Calculated properties

Compound & Symmetry & Case & Functional & Remark & Result \\
\hline
As1 Li2 O8 P1 Sr2 & Amm2, orthorhombic & - & AM05 & doubtful: it includes the strain energy of another functional's geometry & formation energy -2.3 eV per atom \\
C1 Mo1 V1 & I-42d, tetragonal & - & PET-MAD-S 1.6 (machine-learned potential) & - & formation energy -0.3 eV per atom \\
Ga1 Li1 S4 Zn2 & I-42m, tetragonal & at 5 gigapascals & hybrid DFT (HSE06) & - & volume 19 Å³ per atom \\
Ge2 Ti2 V1 Zr1 & P-4m2, tetragonal & under biaxial strain of -0.5% in the (001) plane & HSEsol & - & theoretical band gap 0.0 eV \\
Cu1 Mn1 O6 Sr4 & C2/m, monoclinic & - & DFT (PBEsol) & - & shear modulus (Hill average) 48.57 GPa; Young's modulus (Hill average) 124.5 GPa; highest zone-centre vibration of the computed cell 573.3 cm⁻¹; largest spin moment on one atom 2.797 μB; energy of mixing from Sr2CuO3 and Sr2MnO3 in the Immm structure -5.014 meV/atom; Poisson's ratio (Hill average) 0.282 \\
Bi1 Rh1 Zr1 & F-43m, cubic & under biaxial strain of -2% in the (001) plane & DFT (r2SCAN) & - & theoretical smallest direct gap 1.528 eV \\
Ag2 Au1 In1 & P4/mmm, tetragonal & - & DFT (r2SCAN) & - & density 11.88 g/cm³; mean distance to the nearest neighbour 2.901 Å; lattice constant a 4.102 Å; lattice constant c 4.382 Å; mean distance from the Ag site to its 12 nearest neighbours 2.968 Å \\
Co1 La1 & R-3m, rhombohedral & - & DFT (PBEsol) & - & volume 24 Å³ per atom \\